Relaxed structures from a DFT study of ZrCp(NMe2)3 adsorbed on bare bixbyite In2O3(111)

They can include metastable forms and reference structures, such as a clean host or a free molecule. Learned potentials proposed many of the starting structures, and made any amorphous part.

A slab (C11H23In48N3O72Zr), relaxed in r2SCAN+rVV10 with the first 40 atoms held:
158
Lattice="14.3236 0 0 -7.1618 12.4046 0 0 0 32" pbc="T T F"
O -0.072 6.263 5
O 1.769 9.211 5
O -1.705 9.331 5
O 3.417 6.011 5.369
O -3.668 6.436 5.37
O 0.243 12.359 5.369
O 10.505 0.03 5.508
O 8.788 2.981 5.468
O 1.933 3.287 5.507
O 5.347 3.3 5.468
O 7.343 6.12 5.468
O 9.039 9.083 5.508
In -0.003 8.268 5.784
In 6.966 1.944 5.857
In 9.152 5.06 5.857
In 5.36 5.396 5.857
In -1.804 5.543 5.966
In 3.259 8.071 5.965
In -1.462 11.191 5.966
In 10.611 2.016 6.104
In 3.6 2.203 6.105
In 1.517 5.307 6.093
In 7.268 8.181 6.105
In -3.327 8.433 6.094
In 1.802 11.065 6.093
In 0.326 2.225 6.333
In -5.4 11.005 6.333
In 5.066 11.575 6.333
O 1.904 0.682 6.372
O 12.775 1.308 6.37
O 6.798 10.41 6.373
O 5.116 0.781 6.595
O 11.085 4.04 6.595
O 5.277 7.579 6.595
O -0.346 4.232 6.854
O 3.665 9.989 6.854
O -3.326 10.585 6.854
O 1.596 7.308 7.069
O -1.633 7.364 7.07
O 0.03 10.133 7.069
O 8.79 5.151 7.941
O 7.218 2.18 7.962
O 5.451 5.06 7.951
O 10.517 1.805 8.233
O 3.476 2.371 8.239
O 7.486 8.208 8.231
O 1.939 4.859 8.354
O -3.912 8.306 8.371
O 1.955 11.641 8.376
O 0.315 1.981 8.467
O -5.584 11.132 8.475
O 5.277 11.682 8.469
In 10.528 3.975 8.738
In 2.055 0.815 8.829
In 5.364 1.277 8.778
In 12.584 1.363 8.826
In 5.6 7.131 8.751
In 6.849 10.222 8.818
In 0.001 4.127 8.959
In 7.161 4.136 8.952
In -3.555 10.336 8.994
In 3.566 10.339 8.97
In 1.741 6.908 9.104
In -2.042 7.451 9.124
In 0.275 10.468 9.148
In 8.71 1.14 9.205
In 3.792 4.284 9.171
In 8.972 6.975 9.163
O -0.29 6.26 9.444
O 1.874 8.992 9.468
O -1.583 9.549 9.532
O -1.933 3.398 9.58
O 5.179 9.035 9.579
O -3.239 12.376 9.61
O 10.83 5.86 9.666
O 3.798 6.463 9.707
O 6.833 0.086 9.819
O 5.511 3.137 9.954
O 8.868 3.236 9.971
O 7.097 6.07 9.977
O 1.629 0.885 10.879
O 12.746 0.968 10.881
O 7.127 10.549 10.869
O 0.346 4.024 11.078
O -3.793 10.124 11.145
O 3.491 10.687 11.091
O 9.109 0.733 11.323
O 3.241 4.247 11.341
O 9.203 7.497 11.31
O -1.942 7.496 11.401
O 0.325 10.228 11.538
In -0.331 6.026 11.574
O 1.535 6.96 11.596
In 2.081 9.096 11.592
In -1.766 9.594 11.743
In 10.726 6.041 11.783
In 3.705 6.268 11.833
In 5.353 9.611 11.843
In 1.808 2.728 11.938
In -1.505 2.963 11.862
In 8.627 9.484 11.94
In -3.82 12.243 11.878
In 7.173 0.073 11.982
In 11.082 0.211 11.967
In 5.194 3.247 12.036
In 8.987 2.897 12.061
In 7.363 6.341 12.067
In 0.006 0.001 12.152
O 6.991 2.221 12.444
O 3.805 8.251 12.448
O 3.684 1.851 12.489
O -1.925 4.975 12.456
O 8.987 4.991 12.48
O 5.534 5.319 12.481
O 10.925 2.275 12.605
O 6.925 8.329 12.578
O -1.853 11.628 12.677
O 5.394 11.466 12.949
O 0.1 2.007 12.957
O -5.467 11.333 12.954
H 2.3 11.06 13.474
H -3.839 8.278 13.58
H -1.703 7.123 13.842
N -1.976 9.216 14.015
H -3.964 9.981 14.077
H 1.021 9.982 14.063
H 9.312 1.048 14.241
H -0.224 8.043 14.169
C 1.514 10.944 14.24
N 0.55 12.048 14.193
C -3.415 9.046 14.252
C -1.294 7.978 14.393
H 4.169 2.176 14.642
H 7.727 1.704 14.665
C 8.366 0.828 14.762
H 5.714 1.404 14.867
Zr -1.507 11.285 14.854
N 4.046 0.127 15.076
H 2.039 0.735 15.081
C 4.675 1.414 15.245
H 2.035 10.88 15.2
H -3.633 8.709 15.273
H -1.404 7.747 15.457
C 2.723 0.088 15.646
H -4.856 11.486 15.6
H 8.625 0.69 15.817
H 4.703 1.733 16.299
H 0.228 8.986 16.426
H 2.72 0.434 16.693
C -0.371 9.837 16.71
H -2.427 8.989 16.928
H 1.134 11.444 16.911
C -1.77 9.842 16.968
C 0.106 11.129 16.965
C -2.135 11.135 17.383
C -0.98 11.944 17.35
H 6.239 0.586 17.61
H -3.127 11.453 17.657

A slab (C11H23In48N3O72Zr), relaxed in r2SCAN+rVV10 with the first 40 atoms held:
158
Lattice="14.3236 0 0 -7.1618 12.4046 0 0 0 32" pbc="T T F"
O -0.072 6.263 5
O 1.769 9.211 5
O -1.705 9.331 5
O 3.417 6.011 5.369
O -3.668 6.436 5.37
O 0.243 12.359 5.369
O 10.505 0.03 5.508
O 8.788 2.981 5.468
O 1.933 3.287 5.507
O 5.347 3.3 5.468
O 7.343 6.12 5.468
O 9.039 9.083 5.508
In -0.003 8.268 5.784
In 6.966 1.944 5.857
In 9.152 5.06 5.857
In 5.36 5.396 5.857
In -1.804 5.543 5.966
In 3.259 8.071 5.965
In -1.462 11.191 5.966
In 10.611 2.016 6.104
In 3.6 2.203 6.105
In 1.517 5.307 6.093
In 7.268 8.181 6.105
In -3.327 8.433 6.094
In 1.802 11.065 6.093
In 0.326 2.225 6.333
In -5.4 11.005 6.333
In 5.066 11.575 6.333
O 1.904 0.682 6.372
O 12.775 1.308 6.37
O 6.798 10.41 6.373
O 5.116 0.781 6.595
O 11.085 4.04 6.595
O 5.277 7.579 6.595
O -0.346 4.232 6.854
O 3.665 9.989 6.854
O -3.326 10.585 6.854
O 1.596 7.308 7.069
O -1.633 7.364 7.07
O 0.03 10.133 7.069
O 5.446 5.061 7.949
O 8.782 5.155 7.935
O 7.216 2.17 7.968
O 10.518 1.802 8.228
O 3.47 2.365 8.234
O 7.485 8.211 8.23
O 1.937 4.863 8.35
O -3.9 8.31 8.371
O 1.952 11.641 8.37
O 0.312 1.976 8.465
O -5.578 11.133 8.477
O 5.271 11.679 8.47
In 10.53 3.977 8.732
In 2.053 0.817 8.823
In 5.368 1.278 8.78
In 12.581 1.36 8.827
In 5.596 7.13 8.752
In 6.848 10.224 8.817
In 0.006 4.12 8.963
In 7.155 4.137 8.957
In -3.545 10.332 8.994
In 3.558 10.337 8.979
In 1.733 6.917 9.111
In -2.035 7.444 9.126
In 0.269 10.481 9.132
In 8.714 1.142 9.205
In 3.783 4.283 9.165
In 8.971 6.975 9.155
O -0.285 6.252 9.444
O 1.831 9.011 9.508
O -1.931 3.395 9.574
O 5.174 9.035 9.579
O -1.559 9.549 9.567
O -3.23 12.376 9.611
O 10.829 5.86 9.654
O 3.787 6.464 9.708
O 6.829 0.062 9.841
O 5.488 3.139 9.941
O 8.874 3.25 9.954
O 7.088 6.071 9.973
O 1.652 0.904 10.877
O 12.746 0.963 10.879
O 7.132 10.553 10.865
O 0.355 4.012 11.082
O -3.787 10.129 11.138
O 3.481 10.681 11.097
O 9.117 0.743 11.291
O 3.238 4.228 11.35
O 9.199 7.503 11.283
O -1.939 7.471 11.383
In -0.33 6.008 11.579
O 1.535 6.951 11.601
In 2.069 9.1 11.636
In 10.725 6.042 11.774
In 3.695 6.267 11.836
In -1.782 9.555 11.773
In 5.352 9.611 11.847
O 0.317 10.217 11.775
In -3.802 12.248 11.838
In -1.508 2.954 11.858
In 8.63 9.49 11.933
In 7.177 0.116 12.007
In 11.073 0.203 11.969
In 1.816 2.72 11.978
In 8.996 2.91 12.042
In 5.168 3.255 12.034
In 7.358 6.346 12.061
In 0.006 0.004 12.15
O 6.983 2.271 12.324
O -1.932 4.959 12.441
O 8.986 5.002 12.471
O 5.524 5.331 12.474
O 3.806 8.249 12.454
O 3.698 1.828 12.59
O 10.922 2.274 12.6
O 6.932 8.336 12.577
O -1.856 11.597 12.748
O -5.451 11.358 12.942
O 5.401 11.462 12.942
O 0.093 2.002 12.959
H -4.012 8.193 13.456
H 2.06 10.947 13.694
H -0.616 7.582 14.019
H 0.804 8.999 14.036
N -2.149 9.059 13.996
H -4.111 9.899 13.997
H 9.86 0.167 14.067
H -2.243 6.936 14.08
N 7.758 0.001 14.191
C -3.601 8.946 14.156
C 1.929 11.823 14.328
C -1.61 7.762 14.423
H 8.664 1.907 14.472
H -4.234 12.096 14.687
H 6.931 1.868 14.802
Zr -1.217 11.026 14.78
C 7.847 1.294 14.883
H 4.829 1.527 15.044
C 1.068 9.004 15.101
H -3.865 8.583 15.156
H 2.132 9.264 15.174
H 2.152 11.532 15.36
C -3.447 12.068 15.431
H -1.546 7.697 15.517
H 0.965 7.974 15.469
C 4.724 0.628 15.633
N 0.225 9.931 15.837
H 8.101 1.143 15.94
C -3.246 11.033 16.37
H -3.86 10.156 16.489
C 5.542 0.192 16.709
H 6.394 0.712 17.116
C 0.709 9.974 17.207
H 1.805 10.062 17.228
C -2.128 11.36 17.161
H 0.456 9.056 17.759
H 0.307 10.824 17.753
H -1.743 10.762 17.97

A slab (C11H23In48N3O72Zr), relaxed in r2SCAN+rVV10 with the first 40 atoms held:
158
Lattice="14.3236 0 0 -7.1618 12.4046 0 0 0 32" pbc="T T F"
O -0.072 6.263 5
O 1.769 9.211 5
O -1.705 9.331 5
O 3.417 6.011 5.369
O -3.668 6.436 5.37
O 0.243 12.359 5.369
O 10.505 0.03 5.508
O 8.788 2.981 5.468
O 1.933 3.287 5.507
O 5.347 3.3 5.468
O 7.343 6.12 5.468
O 9.039 9.083 5.508
In -0.003 8.268 5.784
In 6.966 1.944 5.857
In 9.152 5.06 5.857
In 5.36 5.396 5.857
In -1.804 5.543 5.966
In 3.259 8.071 5.965
In -1.462 11.191 5.966
In 10.611 2.016 6.104
In 3.6 2.203 6.105
In 1.517 5.307 6.093
In 7.268 8.181 6.105
In -3.327 8.433 6.094
In 1.802 11.065 6.093
In 0.326 2.225 6.333
In -5.4 11.005 6.333
In 5.066 11.575 6.333
O 1.904 0.682 6.372
O 12.775 1.308 6.37
O 6.798 10.41 6.373
O 5.116 0.781 6.595
O 11.085 4.04 6.595
O 5.277 7.579 6.595
O -0.346 4.232 6.854
O 3.665 9.989 6.854
O -3.326 10.585 6.854
O 1.596 7.308 7.069
O -1.633 7.364 7.07
O 0.03 10.133 7.069
O 7.221 2.208 7.948
O 5.461 5.041 7.947
O 8.794 5.148 7.947
O 10.524 1.811 8.23
O 3.466 2.38 8.23
O 7.488 8.209 8.23
O 1.925 4.867 8.367
O -3.909 8.3 8.368
O 1.977 11.638 8.367
O 0.31 1.993 8.473
O -5.593 11.133 8.473
O 5.274 11.678 8.473
In 5.342 1.292 8.739
In 10.528 3.978 8.738
In 5.608 7.128 8.738
In 2.039 0.82 8.822
In 12.588 1.357 8.824
In 6.849 10.224 8.821
In 7.159 4.133 8.964
In -0.006 4.152 8.985
In -3.564 10.329 8.986
In 3.563 10.325 8.983
In 1.722 6.923 9.132
In -2.029 7.446 9.135
In 0.297 10.437 9.133
In 8.717 1.142 9.162
In 3.789 4.28 9.162
In 8.972 6.977 9.161
O -0.312 6.257 9.505
O 1.889 9.007 9.501
O -1.587 9.542 9.511
O -1.935 3.389 9.583
O 5.187 9.035 9.582
O -3.262 12.381 9.582
O 6.827 0.08 9.664
O 10.835 5.87 9.659
O 3.816 6.449 9.661
O 5.513 3.109 9.979
O 8.869 3.218 9.979
O 7.096 6.07 9.977
O 1.619 0.903 10.88
O 12.726 0.952 10.882
O 7.129 10.548 10.88
O 0.337 4.045 11.126
O -3.831 10.085 11.126
O 3.484 10.675 11.123
O 9.041 0.696 11.325
O 3.241 4.223 11.323
O 9.194 7.481 11.321
O 1.582 6.979 11.475
O -1.912 7.536 11.476
O 0.323 10.283 11.497
In -0.303 6.056 11.698
In 2.063 9.113 11.686
In -1.771 9.631 11.705
In 7.039 0.108 11.772
In -1.536 2.957 11.831
In 10.706 6.037 11.766
In 3.735 6.253 11.768
In 5.362 9.597 11.827
In -3.837 12.252 11.828
In 11.058 0.19 11.969
In 1.794 2.728 11.968
In 8.622 9.483 11.963
In 8.958 2.866 12.073
In 5.161 3.208 12.072
In 7.356 6.325 12.07
In 7.158 12.403 12.171
O -1.985 4.957 12.415
O 3.85 8.21 12.412
O -1.879 11.644 12.405
O 6.973 2.153 12.481
O 8.967 4.963 12.48
O 5.535 5.286 12.479
O 3.647 1.847 12.602
O 10.895 2.236 12.602
O 6.932 8.318 12.597
O 0.058 2.009 12.963
O -5.455 11.344 12.961
O 5.385 11.449 12.963
H 2.083 5.29 13.639
H -3.668 7.969 13.593
H 1.529 11.566 13.703
H 2.323 6.997 14.045
H -2.333 6.904 14.06
H -0.067 10.933 14.116
H -0.043 4.187 14.201
H 3.554 10.2 14.167
H -3.544 10.382 14.195
C 1.785 6.09 14.337
N 0.332 6.283 14.305
C -2.846 7.838 14.316
N -1.935 8.986 14.278
N 1.536 9.55 14.359
C 0.99 10.908 14.403
H -1.371 5.135 14.846
C -0.287 5.056 14.826
C 2.922 9.605 14.837
C -2.657 10.157 14.8
H -2.033 11.047 14.783
H 3.366 8.613 14.895
Zr -0.043 8.274 14.986
H 2.13 5.773 15.33
H -3.316 7.723 15.301
H 1.1 11.354 15.401
H 0.09 4.837 15.835
H -3.008 9.975 15.822
H 2.974 10.088 15.821
H -1.069 6.182 17.193
C -0.629 7.167 17.203
C 0.754 7.466 17.247
C -1.335 8.385 17.184
H -2.408 8.49 17.164
C -0.397 9.442 17.205
H -0.63 10.496 17.189
H 1.56 6.747 17.284
C 0.895 8.871 17.259
H 1.827 9.41 17.312
